Computed values

Calculations on the selenium dopant replacing silicon at site 1 of atomic plane 1 (coordinated by 4 Si) at the interface between silicon and amorphous Ti0.50Si0.50, sample 18 with PET-MAD (a learned potential, unrelaxed) yield a segregation energy relative to the bulk of -0.372 eV.

With PET-MAD (a learned potential), we obtain for tellurium diffusion via Si⁰–Si²⁺–O in Si(001)/SiO2 interface model A (entry 10, d(Si–Si) = 2.37 Å, ∠Si–O–Si = 138°) an E_form vs. the atom in crystalline Si of 1.66 eV and a migration barrier of 0.0894 eV.